Calculated properties

Q: What does MS-B86bl give for HfPdNiGa (space group F-43m)?
A: The V/N is 14.9 Å3/atom.

Task: estimate the SCAN+rVV10 result for In3N2P (space group Cmc21).
Answer: conduction-band effective mass 0.04 m0

Task: estimate the WC result for Au4B (space group R-3m) (-2.4% biaxial strain in the (0001) plane).
Answer: electronic DOS in a window of about ±0.2 eV centered on the Fermi energy 0.362 states/eV per atom

Q: What does PBEsol+DMFT give for Fe3Ir2Pt4Ni3 (space group P2/m)?
A: The long-time d-shell moment in the paramagnet (maximum over sites) is 2.578 μ_B and the largest unscreened (instantaneous) d-shell local moment is 2.814 μ_B.

Task: estimate the HSE06 result for corundum-type divanadium trioxide (at 9 gigapascals).
Answer: largest local spin magnetic moment μ_spin 1.893 μ_B
In experiments on V2O3 (R-3c) at ambient pressure, the ordered moment is 1.2 μB (for V).

Q: What does PBEsol give for In2VF6 (space group C2/m) (spin-polarized, FM)?
A: The magnetic moment per atom is 0.11 μB per atom.

Q: What does SevenNet-l3i5 (machine-learned potential) give for PdInSb4 (space group P4/mmm) (remark: doubtful: it relaxed to a cell whose proportions differ from the given one's by over 8%)?
A: The V/N is 30.5 Å3/atom.

Q: What does rev-vdW-DF2 give for PtRuNiSi3 (space group Pm)?
A: The computed band gap is 0.00 eV.